Simulation summary

Crystal & Symmetry & Case & Functional & Remark & Result \\
\hline
SiF2N(CH3)2_ad → SiFN(CH3)2_ad + F_ad on δ-Ni2Si (100) (Ni-terminated, axes b < a < c) & - & - & r2SCAN+rVV10//rev-vdW-DF2 & not checked against measurements & reaction energy at infinite separation of the adsorbed species 0.69 eV \\
Si atom inserted into amorphous WN & - & largest interstitial voids as initial sites, relaxed, arithmetic mean over sites & DFT (r2SCAN) & not checked against measurements; a learned potential made the glass & solution energy referenced to bulk Si -0.08 eV \\
the reaction chain-C6* → CCCC* + C2* on Si-terminated NiSi2(111) & - & chain-C6: a chain of bare carbon atoms & r2SCAN+rVV10//rev-vdW-DF2 & the same calculation in rev-vdW-DF2 missed its lab check; the surface itself rearranges & E_TS − E_IS, with the adsorbed reactant as initial state 1.81 eV \\
bare tungsten(110) & - & inhibitor layer of hexamethyldisilazane (bound by SiMe3(NHSiMe3) → Si2C6H18N* + ½ H2), 1.48 nm² supercell & r2SCAN+rVV10 & this method missed its lab check on layers' densities and losses & ΔE_rxn per added molecule, 0 → 0.7 nm⁻² -1.58 eV; ΔE_rxn per added molecule, 0.7 → 1.3 nm⁻² -1.44 eV \\
wurtzite AlN & - & Mg in an interstitial position (Mg_i), net charge +2 per defect, number density 1 x 10^20/cm^3, scattering by free charge carriers excluded & HSE06 (partly with r2SCAN force constants) + T-matrix and Boltzmann transport & the same calculation in r2SCAN missed its lab check on dopants that give free carriers; the defect's scattering is probably a little low & mode-averaged phonon-defect scattering rate at ν = 2 THz 0.32 ns⁻¹; mode-averaged phonon-defect scattering rate at ν = 3 THz 1.9 ns⁻¹; mode-averaged phonon-defect scattering rate at ν = 4 THz 6.9 ns⁻¹; mode-averaged phonon-defect scattering rate at ν = 6 THz 130 ns⁻¹; mode-averaged phonon-defect scattering rate at ν = 8 THz 140 ns⁻¹; mode-averaged phonon-defect scattering rate at ν = 12 THz 200 ns⁻¹ \\
cyclo[CH2CH2CH2CH2CH2CH] adsorbed on Si-terminated hexagonal MoSi2(10-11) & - & - & RPBE//rev-vdW-DF2 & the same calculation in rev-vdW-DF2 missed its lab check & E_f (vs. CH4(g), H2(g)) 5.36 eV \\
aqueous cleavage of the Si-N bond of Si(OH)2-NH in the ring Si(OH)2NH(SiH2NH) (a cluster model of silicon nitride) by water & - & extra explicit H2O: 3, medium: pure water, mechanism: associative & LC-ωPBE-D3(BJ)/SMD//B3LYP-D4 & this method missed its lab check; ωB97M-V's Si-N barriers are far below those from measured etch rates & Gibbs free energy of activation ΔG‡ at 25 °C for the greatest climb from the reactants or any previously reached minimum 46.4 kJ/mol; per-bond log10 TST rate (rate in s⁻¹) in water alone at T = 25 °C 4.7 \\
(111) face of bare copper & - & ordered monolayer of the alcohol C8H18O (R-OH → RO* + ½ H2, R = octyl), packing density 3.64 molecules/nm², 1 per supercell & rev-vdW-DF2 & - & number of gauche defects in the tails 0 per cell; average number of molecule–surface bonds 3 per molecule; mean d(O_mol–Cu_surf) 2.04 angstrom \\
an N vacancy near the interface of Si3N4 on the polar faces of Al0.25Ga0.75N & - & 2.3 Å into the amorphous Si3N4 from interface 2, the N face, (000-1), of Al0.25Ga0.75N against Si3N4, at a site bonded to 3 Si & DFT (r2SCAN) & one site in one model; the defect moves or rebonds away from this site; a nearby site is lower; a lower state of another sort isn't counted; not converged with the cell's size; the same calculation in HSE06 missed its lab check & effective correlation energy U_eff at charge state +1 0.84 eV \\
CaMgSi2O6 glass & - & reaction Si-O + H2O → Si-OH + H-O of one molecule with one Si-O bond, for a representative 1.62 Å bond between the Si under attack (bound to 4 O) and the leaving-group O (bound to 1 Si and 2 Ca, at 94° and 108° to the bond) & r2SCAN+rVV10 & this method missed its lab check on reaction energies; a learned potential made the glass; other bonds change too; the search is unsure in glasses with a metal & ΔG of reaction at 25 °C, 1 bar per gas 0.35 eV; ΔG of reaction at 400 °C, 1 bar per gas 0.98 eV; ΔG of reaction at 900 °C, 1 bar per gas 1.77 eV \\
the reaction TiCl4(g) + 4 SiH2I2(g) → TiSi2(s) + 2 SiI2(g) + 4 HCl(g) + 4 HI(g) & - & - & CCSD(T) with measured sublimation enthalpies and rev-vdW-DF2's formation energy of the solid & - & reaction enthalpy at 298 K 7.41 eV \\
methyl-terminated OSG (SiCOH) with Me/Si ≈ 0.67 (Si27C18O45H54 cell) & - & one Ar atom, site of lowest insertion energy in one supercell, nearest atom of the unperturbed glass 2.81 Å from its center, tightest contact Ar–H 2.90 Å, thermal motion neglected & r2SCAN+rVV10 & the glass is a bond-switching model & highest harmonic vibrational wavenumber of the guest in the rigid glass 90 cm^-1; 2nd largest harmonic wavenumber of the guest species with the host immobilized 60 cm^-1; 3rd highest harmonic frequency of the guest (host atoms fixed) 50 cm^-1 \\
beta-Ga2O3 & C2/m & Te at the O position (Te_O), O site surrounded by 4 Ga atoms averaging 2.01 Å away, m_tot(q = +6) = 0 μB, m_tot(q = +5) = 1 μB, q = +5 not in its ground-state configuration & DD-r2SCAN & it has rearranged away from the named sites; the same atoms are lower as another defect; one charge is never the lowest (negative U); an unsure charge correction; such values missed their lab check & Franck–Condon shift d_FC in charge state +6, from the geometry of charge state +5 2.07 eV \\
sinoite (N2OSi2) & - & O vacancy complexed with B at the Si position (V_O–B_Si), charge 0, spin 1/2, about C1 symmetry, nucleus: B with 3 N at 1.47 to 1.48 Å, part of the defect, 3.75 Å from the atom with the most spin & hybrid DFT (HSE06) & in a test radical the isotropic part was over 25% off the all-electron value & smallest-magnitude ¹¹B A-tensor principal component -0.97 MHz; intermediate-magnitude principal value of A(¹¹B) -0.98 MHz; largest-magnitude principal value of A(¹¹B) 1.07 MHz; core contribution to A_iso(¹¹B) 0.23 MHz \\
O elimination from cyclo[CH(O)CHCHCHCHCH]* to give C6H6* and O* on the (0001) facet of Ru & - & - & optB88-vdW//rev-vdW-DF2 & not checked against measurements & reaction energy at infinite separation of the adsorbed species -1.32 eV \\
α-cristobalite SiO2(101) with 4.9 single silanols per nm² & - & reaction O-HfCl2(OH)* + H2O → O-HfCl(OH)2* + HCl (co-reactant's ligand exchange; following O-H* + HfCl4 → O-HfCl3* + HCl and then O-HfCl3* + H2O → O-HfCl2(OH)* + HCl; the grafted Hf is bonded to one O and one OH of the surface), 1.63 nm² cell & HSE06-D3(BJ)//r2SCAN+rVV10 & r2SCAN+rVV10 missed its lab check on barriers & activation barrier from the adsorbed state 1.05 eV; E_TS relative to separated reactants 0.20 eV; backward barrier from the adsorbed products 0.18 eV; max(E_j − E_i) over all states i and later states j of the reaction path, including the desorbed state 1.21 eV \\